| compound | symmetry | system | method | remark | result |
|---|---|---|---|---|---|
| HAuO2 | Pmn21, No. 31 | at a pressure of 10 GPa | r2SCAN meta-GGA | - | atomic volume 9 Å³ per atom |
| ordered Sn0.5Si0.5SSe | - | isolated sheet, biaxially strained in plane by -1.2% | DFT (PBEsol) | doubtful | electron affinity 5.5 eV |
| W5Ge4Si6 | Cm | -2% biaxial strain in the (001) plane | r2SCAN meta-GGA | - | density of electronic states g(E) within roughly 0.4 eV on either side of the Fermi level 0.139 states/eV per atom |
| RuCo2Ni2Si10 | R3m, No. 160 | - | SCAN | - | density of electronic states g(E) within roughly 0.4 eV on either side of the Fermi level 0.261 states/eV per atom |
| KAgO | I4/mmm, No. 139 | - | GLLB-SC | - | calculated band gap 3.7 eV |
| VSn3S6Se2 | P2/m | +1.6% biaxial strain in the (001) plane | PBE+D3(BJ) | - | atomic volume 22 Å³ per atom |
| RuFeNiAl | F-43m, No. 216 | -0.8% [111] uniaxial strain | DFT (PBE) | - | magnetic moment 1.0 μ_B/atom |
| ordered Sn0.125Ge0.875 | Cm, No. 8 | - | PET-OMat-S (machine-learned potential) | - | atomic volume 25 Å³ per atom |